Simulation summary

- hexafluoroacetylacetone (enol) adsorbed on chlorinated rutile TiO2(110), with 2.6 terminal Cl and 2.6 bridging Cl per nm², associative (non-dissociative) adsorption at 0.87 nm⁻²: r2SCAN+rVV10 (remark: not checked against measurements; depends on the slab's thickness) adsorption energy, defined as E(adsorbate/surface) − E(surface) − E(free adsorbate) -1.28 eV
- CH3F adsorbed on Si(100)-(2×1), with one OH and one H on each dimer, and every OH on the same side of the row, coverage 0.85 per nm², intact: r2SCAN+rVV10 (remark: not checked against measurements) adsorption energy, defined as E(adsorbate/surface) − E(surface) − E(free adsorbate) -0.34 eV
- Sn(NMe2)4 adsorbed on β-Si3N4(0001) with 6.0 OH and 6.0 NH per nm², coverage 0.67 per nm², intact: HSE06-D3//r2SCAN+rVV10 (remark: not checked against measurements; the surface is metastable, as it has a lower form) adsorption energy, defined as E(adsorbate/surface) − E(surface) − E(free adsorbate) -1.32 eV
- Al(OEt)3 adsorbed on α-cristobalite SiO2(101) with 4.9 single silanols per nm², associative (non-dissociative) adsorption at 0.61 nm⁻²: ωB97M-V//r2SCAN+rVV10 (remark: the same calculation in r2SCAN+rVV10 missed its lab check; counts from the monomer, though the vapour can be largely dimers) adsorption energy, defined as E(adsorbate/surface) − E(surface) − E(free adsorbate) -2.09 eV
- InMe3 adsorbed on bare bixbyite Y2O3(111), associative (non-dissociative) adsorption at 0.52 nm⁻²: HSE06-D3//r2SCAN+rVV10 (remark: not checked against measurements) adsorption energy, defined as E(adsorbate/surface) − E(surface) − E(free adsorbate) -2.24 eV
- EtNH2 adsorbed on amorphous Al2O3 with 7.2 OH per nm², coverage 0.90 per nm², intact: rev-vdW-DF2//r2SCAN+rVV10 (remark: not checked against measurements; one small patch, and a learned potential made the glass; the surface is metastable, as it has a lower form) adsorption energy, defined as E(adsorbate/surface) − E(surface) − E(free adsorbate) -1.37 eV
- O3/Ru(0001) with 1.9 acac nm⁻² preadsorbed, 1.59 nm² cell, acac: acetylacetonate: rev-vdW-DF2 (remark: this method missed its lab check on clean surfaces; includes a transfer of charge that depends on the cell, and is probably overstated; an adsorbed state may be short-lived; only a state on top of the layer, and a chemisorbed one may have been missed; it may split as it lands) energy of adsorption (negative = exothermic) -0.62 eV
- benzotriazole adsorbed on fluorinated monoclinic HfO2(-111), with 18.3 F per nm², associative (non-dissociative) adsorption at 0.76 nm⁻²: ωB97M-V//r2SCAN+rVV10 (remark: not checked against measurements; the surface is metastable, as it has a lower form; a bond of the surface opens) adsorption energy, defined as E(adsorbate/surface) − E(surface) − E(free adsorbate) -1.69 eV
- SiH4/Cu(110), clean surface, associative (non-dissociative) adsorption at 0.93 nm⁻²: r2SCAN+rVV10 (remark: this method missed its lab check; at best metastable, as a reacted form is lower in r2SCAN+rVV10) adsorption energy, defined as E(adsorbate/surface) − E(surface) − E(free adsorbate) -1.00 eV
- WF3/t-WSi2(112) (Si-terminated): optB88-vdW//rev-vdW-DF2 (remark: the same calculation in rev-vdW-DF2 missed its lab check; some starts fell apart, so it may be short-lived) energy of adsorption (negative = exothermic) -3.92 eV, formation energy relative to W(s), HF(g) and H2(g) -1.93 eV
- MoF5* on Mo(111): RPBE//rev-vdW-DF2 (remark: the same calculation in rev-vdW-DF2 missed its lab check; some starts fell apart, so it may be short-lived) energy of adsorption (negative = exothermic) -3.46 eV, formation energy relative to Mo(s), HF(g) and H2(g) -4.13 eV
- SiMe2Cl2 adsorbed on Ir(111), with a quarter layer of O in fcc hollows (2×2), associative (non-dissociative) adsorption at 0.98 nm⁻²: r2SCAN+rVV10 (remark: not checked against measurements; at best metastable, as a reacted form is lower in r2SCAN+rVV10) adsorption energy, defined as E(adsorbate/surface) − E(surface) − E(free adsorbate) -0.87 eV